Simulation summary

Task: estimate the DFT (PBEsol) result for a neutral yttrium-on-aluminum antisite defect (Y_Al) in YZn2Al2 in I4/mmm, #139 (25-atom cell).
Answer: mean density of states in a window of roughly ±0.4 eV centred on EF 0.372 states/eV per atom

Q: What does vdW-DF-cx give for a neutral H interstitial in PdTe in R-3m (28-atom cell)?
A: The mean density of states in a window of roughly ±0.4 eV centred on EF is 0.510 states/eV per atom.

Q: What does r2SCAN meta-GGA give for lithium incorporated on the indium sublattice (Li_In) in Nb3In in Pm-3n, #223 (1 in 8)?
A: The mean density of states in a window of roughly ±0.4 eV centred on EF is 1.242 states/eV per atom.

Q: What does r2SCAN meta-GGA give for Hf3Co4Si4 in Immm, #71?
A: The mean density of states in a window of roughly ±0.4 eV centred on EF is 0.599 states/eV per atom.

Task: estimate the HSE06 hybrid DFT result for a neutral Pd vacancy (site 2 of 2) in TiPd3 in I4/mmm (32-atom cell).
Answer: mean density of states in a window of roughly ±0.4 eV centred on EF 0.372 states/eV per atom

Q: What does TM give for HfPt2NiSi4 in Pm?
A: The mean density of states in a window of roughly ±0.4 eV centred on EF is 0.358 states/eV per atom.

Q: What does HSE06 hybrid DFT give for HfPdIn in P31m, #157?
A: The mean density of states in a window of roughly ±0.4 eV centred on EF is 0.320 states/eV per atom.

Q: What does r2SCAN meta-GGA give for iodine incorporated on the tellurium sublattice (I_Te) in La5Co2Te in Fmmm, #69 (1 in 4)?
A: The mean density of states in a window of roughly ±0.4 eV centred on EF is 0.966 states/eV per atom.

Task: estimate the r2SCAN+SOC result for Ba2Au4GaGe3 in P-4m2, #115.
Answer: mean density of states in a window of roughly ±0.4 eV centred on EF 0.447 states/eV per atom

Task: estimate the DFT (PBEsol) result for Ta8CrCo15 in R-3m, #166.
Answer: mean density of states in a window of roughly ±0.4 eV centred on EF 1.367 states/eV per atom and spin polarization near EF -2.20 %

Q: What does vdW-DF-C09 give for neutral interstitial strontium (Sr_i) in SrAu2ZnGa in I-4m2, #119 (25-atom cell)?
A: The mean density of states in a window of roughly ±0.4 eV centred on EF is 0.388 states/eV per atom.

Task: estimate the optB88-vdW result for Cu2HgPbSe4 in Amm2.
Answer: mean density of states in a window of roughly ±0.4 eV centred on EF 0.499 states/eV per atom

Task: estimate the HSE06 hybrid DFT result for a neutral arsenic-on-zirconium antisite defect (As_Zr) in ordered Hf0.5Zr0.5TiAs in I4mm, #107 (30-atom cell).
Answer: mean density of states in a window of roughly ±0.4 eV centred on EF 0.422 states/eV per atom

Task: estimate the DFT-LDA result for Ti substituting for W in WRh3 in P63/mmc (1 in 6).
Answer: mean density of states in a window of roughly ±0.4 eV centred on EF 0.681 states/eV per atom

Task: estimate the DFT (PBEsol) result for ordered MoVS1.5Se2.5 in Pm, #6.
Answer: mean density of states in a window of roughly ±0.4 eV centred on EF 0.542 states/eV per atom

Q: What does r2SCAN meta-GGA give for a neutral platinum-site vacancy (V_Pt) (site 3 of 4) in Mg2Pt9Ga in P4/mmm, #123 (24-atom cell)?
A: The mean density of states in a window of roughly ±0.4 eV centred on EF is 0.708 states/eV per atom.

Task: estimate the DFT (PBEsol) result for a neutral Si-on-C antisite (next to 1 C) in GeSi8C3 in Pmm2 (24-atom cell).
Answer: mean density of states in a window of roughly ±0.4 eV centred on EF 0.128 states/eV per atom

Q: What does r2SCAN+rVV10 give for cobalt incorporated on the indium sublattice (Co_In) (3-fold site) in In3Se4 in R-3m, #166 (1 in 12)?
A: The mean density of states in a window of roughly ±0.4 eV centred on EF is 0.176 states/eV per atom, the spin polarization near EF is -15.38 %, the total spin moment ms of the cell is 2.698 Bohr magnetons and the largest local magnetic moment (spin contribution) is 2.413 Bohr magnetons.

Task: estimate the r2SCAN+D3(BJ) result for Zr7C2N5 in P-1, #2.
Answer: mean density of states in a window of roughly ±0.4 eV centred on EF 0.287 states/eV per atom

Task: estimate the SG4 result for Zr4CoNiPt2 in Pm, #6.
Answer: mean density of states in a window of roughly ±0.4 eV centred on EF 0.789 states/eV per atom and ΔE_mix vs. Pmc21 Zr2CoPt and Pmc21 Zr2NiPt -4.293 meV per atom

Q: What does HSE06 hybrid DFT give for Ta substituting for W in WPt3 in P63/mmc (1 in 6)?
A: The mean density of states in a window of roughly ±0.4 eV centred on EF is 0.381 states/eV per atom.

Task: estimate the DFT-LDA result for a neutral Pt vacancy (site 3 of 4) in Pt4SSe6Te in Cm (24-atom cell).
Answer: mean density of states in a window of roughly ±0.4 eV centred on EF 0.484 states/eV per atom

Task: estimate the HSE06 hybrid DFT result for nitrogen incorporated on the carbon sublattice (N_C) in Mg2Sc6C in Fm-3m, #225 (1 in 4).
Answer: mean density of states in a window of roughly ±0.4 eV centred on EF 0.653 states/eV per atom

Task: estimate the HSE06 hybrid DFT result for Nb2W3Si3C8 in P3m1.
Answer: mean density of states in a window of roughly ±0.4 eV centred on EF 0.321 states/eV per atom, Voigt–Reuss–Hill shear modulus 66.10 GPa, Young's modulus E in the Hill approximation 180.8 GPa, elastic stiffness coefficient c11 353.3 GPa, elastic stiffness coefficient c12 123.8 GPa and elastic stiffness coefficient c13 173.1 GPa

Task: estimate the DFT (PBEsol) result for a neutral magnesium-on-germanium antisite defect (Mg_Ge) in BaMg4GeSi2 in P4/mmm, #123 (32-atom cell).
Answer: mean density of states in a window of roughly ±0.4 eV centred on EF 0.249 states/eV per atom

Q: What does HSE06+D3(BJ) give for ZrTiTe4 in P2/m (remark: doubtful)?
A: The mean density of states in a window of roughly ±0.4 eV centred on EF is 0.233 states/eV per atom.

Q: What does DFT (PBEsol) give for a neutral zinc-on-strontium antisite defect (Zn_Sr) (7-fold site) in Sr3Zn3Al in P-1, #2 (28-atom cell)?
A: The mean density of states in a window of roughly ±0.4 eV centred on EF is 0.673 states/eV per atom.

Task: estimate the r2SCAN meta-GGA result for HfCoPtIn in R3m.
Answer: mean density of states in a window of roughly ±0.4 eV centred on EF 0.253 states/eV per atom and largest local magnetic moment (spin contribution) 1.668 Bohr magnetons

Task: estimate the SG4 result for cadmium incorporated on the calcium sublattice (Cd_Ca) in Ca2MgPd3Sb4 in P-4m2, #115 (1 in 8).
Answer: mean density of states in a window of roughly ±0.4 eV centred on EF 0.376 states/eV per atom

Task: estimate the r2SCAN+SOC result for a neutral calcium-on-gallium antisite defect (Ca_Ga) in Ca2Cu3Ga in P63/mmc, #194 (36-atom cell).
Answer: mean density of states in a window of roughly ±0.4 eV centred on EF 0.476 states/eV per atom

Task: estimate the r2SCAN+rVV10 result for a neutral arsenic-site vacancy (V_As) in Ca6NiAs2 in P-62m, #189 (27-atom cell).
Answer: mean density of states in a window of roughly ±0.4 eV centred on EF 0.468 states/eV per atom

Task: estimate the optPBE-vdW result for silver incorporated on the aluminum sublattice (Ag_Al) in γ-TiAl in P4/mmm, #123 (1 in 16).
Answer: mean density of states in a window of roughly ±0.4 eV centred on EF 0.926 states/eV per atom